DFT results

Measurements on Mg (phase not stated) find a band gap of 0 eV (a metal, no gap). r²SCAN+D3(BJ) gives body-centered cubic magnesium a calculated E_gap of 0.00 eV.